Bromine at the selenium position (3-fold site) in a sheet of As₂Se₃ (1 in 27) was studied in DFT-LDA (remark: doubtful), where its work function equals 4.50 eV. The (101) surface of Sr3Co2O4Cl2 (I4/mmm) (11.4 Å film) was studied in DFT (PBEsol), where its work function equals 3.91 eV. an orthorhombic Pd₆AgZn₂(010) slab (Fmmm) (10.9 Å film) was studied in HSE06 hybrid DFT, where its work function equals 4.85 eV. Within OFR2, a tetragonal TiIr₈(110) slab (I4/mmm) (23.0 Å film) is found to have a work function of 5.21 eV. a bcc V(001) slab (8.9 Å film) was studied in DFT (PBEsol), where its work function equals 3.86 eV. Experimentally, V (Im-3m) has a work function of 4.3 eV (bulk). Within DFT (PBEsol), the (10-10) surface of Y6RuSb2 (P-62m) (7.0 Å film) is found to have a work function of 3.08 eV. The (100) surface of SrRuFeGe2 (I-4m2) (6.1 Å film) was studied in r2SCAN meta-GGA, where its work function equals 3.56 eV. Within r2SCAN meta-GGA, a tetragonal CeCu₂Si₂(100) slab (I4/mmm) (8.1 Å film) is found to have a work function of 3.91 eV. a monoclinic TaTi₂Si₃(100) slab (P2/m) (8.4 Å film) was studied in HSE06 hybrid DFT, where its work function equals 3.61 eV. an orthorhombic CrSi₂(010) slab (Fddd) (9.5 Å film) was studied in DFT-LDA, where its work function equals 4.99 eV. When CrSi2 (C40, P6222) is measured, the work function is 3.9 eV. a tetragonal TaRh₄Al₅(110) slab (P4/mmm) (6.2 Å film) was studied in r²SCAN+SOC, where its work function equals 4.65 eV. The (11-20) surface of SrNiSi2 (R3m) (5.8 Å film) was studied in HSE06 hybrid DFT (remark: doubtful), where its work function equals 3.36 eV. Bismuth at the tellurium position (site 1 of 3) in a sheet of WMoSeTe₃ (1 in 18) was studied in HSE06 hybrid DFT (remark: doubtful: the k-mesh, or the interpolation on it, may be too coarse), where its work function equals 5.17 eV. Within DFT (PBEsol), a tetragonal SrNiGeN(100) slab (P4/nmm) (7.5 Å film) is found to have a work function of 3.07 eV. Within r2SCAN meta-GGA, a monoclinic NiCr₂S₄(001) slab (C2/m) (10.3 Å film) (remark: doubtful) is found to have a work function of 5.45 eV. a monoclinic RuRhTe₄(010) slab (P2₁/c) (12.8 Å film) was studied in r²SCAN+rVV10, where its work function equals 4.59 eV.